First-principles data

1. NiTa2Ge2 in C2/m: SevenNet-l3i5 (machine-learned potential) bulk modulus 186 GPa
2. Ti4CdAu in Pmmn: MACE-MPA-0 (machine-learned potential) bulk modulus 113 GPa
3. Ag8Si in I4/mmm: MACE-MPA-0 (machine-learned potential) bulk modulus 82 GPa
4. Cu2NiAl3 in P4/mmm: optPBE-vdW bulk modulus 122 GPa
5. Ga₂MnPt in P4/mmm, No. 123: MACE-MPA-0 (machine-learned potential) (remark: not the ground state) bulk modulus 148 GPa
6. CIn₂Pb in P6₃/mmc, No. 194, same cell size and shape as In₂SnC: r2SCAN bulk modulus 86 GPa
7. Y3TiSn2N2 in P3m1: r2SCAN bulk modulus 108 GPa
8. NiPdSiSr in P6̄m2, No. 187: PET-OMat-S (machine-learned potential) bulk modulus 68 GPa
9. Hf₃Pd₅ in P4/mmm, No. 123: r2SCAN bulk modulus 174 GPa
10. MnNi₄Pd₂Pt in P4/mmm, No. 123: HSE06 bulk modulus 140 GPa
11. Co₂Lu₃Zn in P4/mmm, No. 123: PET-OMat-S (machine-learned potential) bulk modulus 74 GPa
12. AlAs₂In₂N in Imm2, No. 44: PBEsol bulk modulus 80 GPa
13. MoS₈TiV₂ in Pmm2, No. 25: rVV10 bulk modulus 53 GPa
14. YbAg2 in Fd-3m: PET-OMat-S (machine-learned potential) bulk modulus 76 GPa
15. Co₂NiPt in Pmmm, No. 47: PET-OMat-S (machine-learned potential) bulk modulus 180 GPa
16. CdAl2B6 in P6/mmm: LDA bulk modulus 188 GPa
17. Co₂MnNi₆ in C2/m, No. 12: MACE-MPA-0 (machine-learned potential) bulk modulus 188 GPa
18. Ca4P2BrI in R-3m: PBEsol bulk modulus 37 GPa
19. Al₆Ba₄O₁₂S in I4̄3m, No. 217: MACE-MPA-0 (machine-learned potential) bulk modulus 69 GPa
20. NiPdSe₂ in Pnnm, No. 58: MACE-MPA-0 (machine-learned potential) bulk modulus 93 GPa
21. Al₂In₅Sb₇ in I4̄m2, No. 119: PET-OMat-S (machine-learned potential) bulk modulus 41 GPa
22. AgAlCuHf in F4̄3m, No. 216: r2SCAN bulk modulus 140 GPa
23. Al₄MnRh₂ in P4/mmm, No. 123: PBEsol bulk modulus 159 GPa
24. BiFS in P4/nmm, No. 129, same cell size and shape as YSF: r2SCAN bulk modulus 157 GPa